bixbyite yttrium(III) oxide, vacancy on the O sublattice (V(O)), charge +1, spin 1/2, about C1 symmetry, nucleus: Y with 5 O at 2.16 to 2.29 Å, 3.71 Å from the atom with the most spin by DD-PBE0 on HSE06 geometries (remark: hardly checked against measurements for such a metal; the orbital term is left out, and may be large; the isotropic part lacks core polarization) => isotropic hyperfine constant a of yttrium-89 -23.4 MHz, ⁸⁹Y uniaxial hyperfine constant (A∥ − a_iso)/2 -4.19 MHz